Formula  Space group  Case  Theory  Remark  top zone-centre optical mode [cm⁻¹]
tetragonal V2Mn  I4/mmm  -1.5% biaxial strain in the (110) plane, other dimensions held  HSE06  without LO-TO splitting  415
hexagonal ZrAuAl  P6_3/mmc  +3% uniaxial strain along [11-20], other dimensions held  HSEsol  without LO-TO splitting  329
orthorhombic CdZn5O6  C222  -  r2SCAN  without LO-TO splitting  541
orthorhombic V5Al  Cmmm  on the lattice of Nb5Al  r2SCAN  without LO-TO splitting  278